At the PBEsol level, the band of the O-H stretch of weakly hydrogen-bonded OH bonded to Si (one mode per cell) at the reacting site after the step O-H* + Si(nPr)(OMe)3 → O-Si(OMe)3* + C3H8 on α-cristobalite SiO2(101) with 4.9 single silanols per nm² (1.6 nm² cell) (remark: not checked against measurements; the product may have lower forms) shows an infrared intensity per cell for polarization perpendicular to the surface of 5.8 km/mol.